* Ti$_2$TaMo$_3$, slab cut parallel to the (110) plane, around 9 Å in thickness: DFT-PBEsol D(E) averaged from about 0.2 eV below to about 0.2 eV above E$_F$ 1.015 states/eV per atom
* Mn2Fe3Al4 in P-3m1: DFT (r2SCAN) net magnetic moment μ 1.32 μ_B/atom
* Pb$_4$STe$_2$Se in I4/mmm: GFN1-xTB (tight binding) maximum phonon frequency at Γ (simulation cell) 252.4 cm⁻¹
* Ba2P in Cmce, Sr substituting for Ba, 1 in 16: SOGGA (remark: doubtful: it includes the strain energy of another functional's geometry) energy of substitution 0.03 eV
* NiZnAs in P4/nmm: SevenNet-l3i5 (machine-learned potential) compression modulus 96 GPa
* Pb$_6$S$_5$ in C2/m: HSE03 theoretical band gap 0.00 eV
* LaAuSi in P6$_3$/mmc: hybrid DFT (HSE06) heat of formation -0.92 eV per atom
* B5PAs2Sb2 in Imm2, (010) surface, 6.9 Å film: HISS theoretical min. direct gap 1.573 eV
* MnIrPt2 in P4/mmm, Ni substituting for Ir, 1 in 8: DFT (r2SCAN) D(E) averaged from about 0.4 eV below to about 0.4 eV above E$_F$ 0.756 states/eV per atom, spin polarization near E$_F$ 0.33 %, net magnetic moment of the simulation cell (spin only) 0.430 Bohr magnetons, maximum local spin moment 3.860 Bohr magnetons
* Nb2WCo9 in P4/mmm: vdW-DF3-opt2 D(E) averaged from about 0.4 eV below to about 0.4 eV above E$_F$ 0.928 states/eV per atom
* Sr$_2$MgPt$_4$Ga$_3$ in P-4m2, neutral platinum antisite on the magnesium site, 40-atom supercell, referenced to the pure elements: rMS-RPBEl (remark: doubtful: it includes the strain energy of another functional's geometry) formation energy 0.69 eV
* ZrTaC2 in R-3m, neutral Ta vacancy, 32-atom cell: r2SCAN+SOC D(E) averaged from about 0.4 eV below to about 0.4 eV above E$_F$ 0.212 states/eV per atom
* NbSi in P2$_1$3, neutral hydrogen interstitial defect, Si-rich limit, 32-atom supercell: SCAN (remark: doubtful: it includes the strain energy of another functional's geometry) formation energy -0.33 eV
* In$_5$N$_4$P(11-20) surface in R3m, 7.2 Å slab: HSE12 (remark: doubtful: it includes the strain energy of another functional's geometry) surface energy γ 0.94 J/m2
* Ga5N3Se3 in Pmm2: DFT-PBEsol mean atomic volume 16.0 Å³ per atom
* PdNiGe(10-10) surface in P-62m, 21.5 Å slab: r2SCAN+rVV10 D(E) averaged from about 0.2 eV below to about 0.2 eV above E$_F$ 0.317 states/eV per atom
* Ta12S23Br in P31m: OFR2 D(E) averaged from about 0.4 eV below to about 0.4 eV above E$_F$ 0.551 states/eV per atom
* Ba$_3$SrPBr$_5$ in Imm2: hybrid DFT (HSE06) average distance from Ba to its 6 nearest neighbors 3.286 Å
* Hf$_2$VS$_3$Se$_3$ in Cm, two-dimensional crystal, 1 layer thick: HSE06+D3(BJ) (remark: doubtful: it includes the strain energy of another functional's geometry) heat of formation -1.27 eV per atom
* Ir$_3$Zn(11-20) surface in P-6m2, 6.8 Å slab: MVS WF 4.48 eV
* InPbClI$_2$ in Cmcm: GW (G0W0@r2SCAN) theoretical min. direct gap 3.119 eV
* L12 TaCo$_3$ in Pm-3m: WC D(E) averaged from about 0.4 eV below to about 0.4 eV above E$_F$ 1.077 states/eV per atom
* Y$_2$CoZn(110) surface in P4/mmm, 7.2 Å slab: BLYP WF 2.41 eV
* Sr$_2$FeO$_3$Br in P4/nmm: r2SCAN+D3(BJ) (remark: doubtful: differences from other cells or methods may come from unequal k-meshes, smearings or other settings) spin polarization near E$_F$ -49.89 %